When W (space group Im-3m, No. 229) is calculated with r2SCAN (remark: not checked against measurements), the bulk ballistic G/A along [10-1] (T = 300 K) is 0.791 ×10¹⁵ S/m².
When the reaction Ru(cymene)(chd)(g) + 5/2 CH3OH(g) → Ru(s) + 8 C2H4(g) + 5/2 CO(g) (chd: 1,3-cyclohexadiene, cymene: p-cymene) is calculated with r2SCAN+rVV10//rev-vdW-DF2 (remark: this method missed its lab check, putting depositions too far uphill), the electronic energy of reaction is 7.54 eV, the Gibbs free energy of reaction at 200 °C and 1 bar partial pressure of each gas is 1.22 eV, the Gibbs free energy of reaction at 300 °C and 1 bar partial pressure of each gas is 0.06 eV and the Gibbs free energy of reaction at 400 °C and 1 bar partial pressure of each gas is -1.10 eV.